Simulation summary

When a Ga atom (bonded to 5 O; 3.14 Å from the defect) at interstitial H (charge -1; as a hydroxyl; nearest metals Ga at 2.4 Å, Ga at 2.6 Å, Ga at 2.7 Å, Ga at 2.7 Å and Ga at 2.8 Å) in a-In-Ga-O (cation ratio In:Ga = 1:5) is calculated with r²SCAN (remark: such values missed their lab check; a learned potential made the glass; metals trap two of the electrons, and in HSE06 such forms are almost never as stable as charge +1), the quadrupole coupling C_Q of ⁷¹Ga is -10.8 MHz and the field-gradient asymmetry η is 0.19. When a Ga atom (with a share of the trapped electrons; neighbours O at 1.87, 1.96 and 1.98 Å; nearest metal Ga at 2.68 Å; 1.61 Å from the defect) at an O vacancy (charge 0; the missing O was bonded to 3 Ga; nearest metals Ga at 1.6 Å, Ga at 1.8 Å, Ga at 2.1 Å, Ga at 3.1 Å and Ga at 3.3 Å) in amorphous Ga2O3 is calculated with HSE06 on r2SCAN geometries (remark: such values missed their lab check; a learned potential made the glass), the quadrupole coupling C_Q of ⁷¹Ga is -21.6 MHz and the field-gradient asymmetry η is 0.55.